Computed values

1. HCl-adsorbed hydroxylated hexagonal La$_{2}$O$_{3}$(0001) (3.3 HCl nm⁻², rearranged OH termination), lateral cell area of 1.20 nm²: r²SCAN+rVV10 (remark: a rebuilt layer, which a real surface needn't reach; from a provisional projection) initial mean ICOHP of intact O–La backbonds, surface O later bonded to 1 added H -3.35 eV, average O-La back-bond ICOHP after surface modification (unbroken bonds, surface O with 1 added H) -2.33 eV